Computed values

## the gas-phase ligand exchange BBr3 + TiCl4 → BBr2Cl + TiBrCl3
ωB97M-V//ωB97X-D3(BJ) results
κ_Eckart (highest TS, 100 °C): 1
κ_Eckart (highest TS, 200 °C): 1
κ_Eckart (highest TS, 300 °C): 1
κ_Eckart (highest TS, 400 °C): 1

## 3.7 HF nm⁻² on initially bare 4H-SiC(11-20), removal of one surface atom as SiF(g), 1.07 nm² cell
RPBE//r2SCAN+rVV10 results
remark: not checked against measurements; an upper bound
ΔE_rem (minimum over sites found, any ligands supplied by the surface): 8.13 eV

## clean cobalt (0001) surface, ordered monolayer of the thiol C11H22S (R-SH → RS* + ½ H2, R = undec-10-enyl), 5.44 molecules per nm², 2 per cell
r2SCAN+rVV10 on rev-vdW-DF2 geometries results
remark: this kind of calculation missed its lab check; such changes were mostly too negative
work function shift ΔΦ on coating: -1.36 eV

## SiMe4 adsorbed on bare monoclinic HfO2(001), coverage 0.95 per nm², intact
r2SCAN+rVV10 results
remark: the surface is metastable, as it has a lower form
shortest bond from adsorbate C to surface Hf: 2.75 Å
largest-magnitude change in Si-C bond length on adsorption (signed): 0.029 Å

## first TS of the aqueous SiF₃-OSi(OH)₃ + HF reaction (Si-O bond breaking, cluster model of SiO₂), 6 further explicit waters, etchant at 1 mol/L, associative path; at this point: Si-F forms and H transfer
ωB97M-V/SMD//B3LYP-D4 results
bond order (Wiberg) of the Si–O linkage to the departing fragment: 0.78
IAO charge on the central Si atom: 2.10 e
intrinsic atomic orbital (IAO) charge of the departing oxygen: -1.02 e
Wiberg index for the partially formed Si-F bond: 0.12

## polar orthorhombic HfO₂ (space group 29) with cation-site Y at 12.5% and compensating O vacancies on 3.12% of the O sublattice, (001) film at +2% biaxial strain, one quasi-random Hf28Y4O62 cell, uniform polarization reversal with the polar and spacer layers swapping roles
HSE06 on r2SCAN+rVV10 geometries results
remark: not checked against measurements
polarization switching barrier: 40.8 meV per formula unit

## a-GaZnO (Ga:Zn = 1:1), O atom (bonded to 1 Ga and 3 Zn at 1.90 to 2.08 Å), defect-free, quenched sample 4
r2SCAN results
remark: such values missed their lab check; a learned potential made the glass
¹⁷O quadrupole coupling C_Q (eQV_zz/h): 1.70 MHz
EFG tensor asymmetry: 0.54

## the gas-phase dissociative ionization e⁻ + ScH(NEtMe)2 → Sc(NEtMe)2⁺ (rearranged) + H + 2 e⁻
B2GP-PLYP-D3(BJ)//ωB97X-D3(BJ) results
remark: not checked against measurements
thermochemical threshold at 0 K: 7.88 eV

## silicon (P6₃/mmc, No. 194), hexagonal-diamond structure, in tension along [2-1-10], other stresses relaxed
r2SCAN results
volume change at 15% tensile strain: 7.8 %
volume change at 17.5% tensile strain: 8.7 %
volume change at 20% tensile strain: 9.5 %
volume change at 22.5% tensile strain: 9.4 %
volume change at 25% tensile strain: 8.7 %
volume change at 25.6% tensile strain: 8.4 %

## (2×2) N-adatom reconstruction of AlN(0001) (otherwise H-covered), reaction OH* + H* → H2O(g) (recombinative desorption) at an adatom and the nearest rest atom (N-H and Al-OH), 1.00 nm² cell
r2SCAN+rVV10 results
remark: this method missed its lab check on barriers; other bonds change too; the saddle may be that of another motion
reverse reaction barrier relative to the adsorbed product state: 1.18 eV
maximum uphill energy along the full pathway through desorption, from any state to any later one: 4.33 eV

## a-InGaZnO (In:Ga:Zn = 2:1:2), In atom (bonded to 6 O; 3.02 Å from the defect) at interstitial H (charge -1; as H on metal; nearest metals Ga at 1.7 Å, In at 1.8 Å, Zn at 3.0 Å, In at 3.0 Å and Zn at 3.1 Å)
LAK on r2SCAN geometries results
remark: such values missed their lab check, which had only other elements; a learned potential made the glass; usually not the lowest form at this charge; includes a lasting rearrangement of the glass
indium-115 quadrupolar coupling C_Q: -197 MHz

## amorphous InGaZnO₄ (a-InGaZnO₄), O atom (neighbours Ga at 1.86 Å (which has 4 O), In at 2.06 Å (5 O), In at 2.21 Å (6 O)), defect-free, quenched sample 8, rearranged to a lower form, 1 eV broadening, energy scale calibrated to ZnO's measured peak
LAK with a full core hole on r2SCAN geometries results
remark: such values missed their lab check; a learned potential made the glass
oxygen K-edge XAS onset (0.25 Mb cross-section threshold): 531.32 eV
centre of gravity of the oxygen K-edge X-ray absorption spectrum over 528–548 eV: 538.62 eV
photon energy of the 1st of 3 absorption maxima at the oxygen K edge: 532.9 eV
hν at the 2nd of 3 O K-edge absorption maxima: 537.9 eV
E_peak (O K-edge absorption, peak 3 of 3): 545.5 eV

## an extra Ni atom in amorphous Al2SiO5, Fermi level at mid-gap
PBEsol on r2SCAN geometries results
remark: not checked against measurements; a learned potential made the glass
ground-state charge state: 1 e

## an extra B atom in amorphous Hf41Si11N48, relaxed from the largest voids, mean over sites
r2SCAN results
remark: a learned potential made the glass
Bader charge of B at the saddle point of the lowest-barrier hop: -0.46 e
volume enclosed by the zero-flux surfaces around B at the lowest-barrier hop's saddle point: 13.2 Å3
B magnetic moment at the saddle point of the easiest hop: 0 μ_B
d_min(B–X), X = any atom, at the lowest-energy-barrier saddle point: 1.64 Å

## wet-etch step in which aqueous H₃PO₄ breaks the Si-O bond of SiH₂(OSiH₃)-OSiH₃ (a cluster representing HSQ), 3 further explicit waters, etchant at 1 mol/L, associative path
LC-ωPBE-D3(BJ)/SMD//B3LYP-D4 results
remark: this method missed its lab check
ΔG of the product complex vs. separated reactants (25 °C): 27.6 kJ mol⁻¹

## titanium trialuminide (I4/mmm, No. 139), hydrogen-vacancy pair (Hᵢ–V(Ti)), D022 structure
r2SCAN results
relaxation volume V_rel calculated with a supercell of 256 lattice sites: -0.3 Å3
d_min(defect–Al): 1.87 Å
H defect to vacant-site-center distance: 1.98 Å
Bader charge of the H defect atom: -1.15 e